{"compound": "CuZrTiS₄", "space_group": "Imma", "method": "r2SCAN", "formation energy [eV/atom]": -1.45}
{"compound": "C10H7BF2N2O2", "space_group": "P-1", "method": "HSE06", "calculated least direct gap [eV]": 3.22, "calculated band gap with spin-orbit coupling [eV]": 3.16}
{"compound": "Ca₂CuAu₆", "space_group": "P3̄m1", "method": "r2SCAN", "states at Fermi level with spin-orbit coupling [per eV per atom]": 0.43}
{"compound": "Li3V5O8", "space_group": "C2/m", "method": "r2SCAN+U", "electron density of states mass [m_e]": 2.2, "effective density of conduction states at 300 K [per cm³]": 8.3e+19, "distance to the next conduction band of its spin [eV]": 0.49, "distance to the conduction bottom of the other spin [eV]": 0.09, "hole mass [m_e]": 2.9, "hole density of states mass [m_e]": 6.6}
{"compound": "Zn₃MnO₄", "space_group": "Pmn2₁", "method": "r2SCAN+U", "mean electron effective mass [m_e]": 0.17}
{"compound": "SmCoSi₃", "space_group": "I4mm", "method": "r2SCAN", "permittivity at 633 nm (ε1)": 1.7, "permittivity at 633 nm (ε2)": 27}
{"compound": "Ba2MnPt3Sn4", "space_group": "P-4m2", "method": "r2SCAN", "resistivity times mean free path along worst axis [×10⁻¹⁶ Ω m²]": 50.6, "spin polarisation of current [%]": 12}
{"compound": "In₂CrCl₂F₂", "space_group": "P1̄", "method": "r2SCAN+U+rVV10 shifted to the HSE06 gap", "refractive index at long wavelengths": 2.10, "electronic permittivity": 4.41, "refractive index at 589 nm": 2.22, "birefringence at long wavelengths": 0.104, "birefringence at 589 nm": 0.138, "onset of direct absorption at 1 per μm [eV]": 2.67}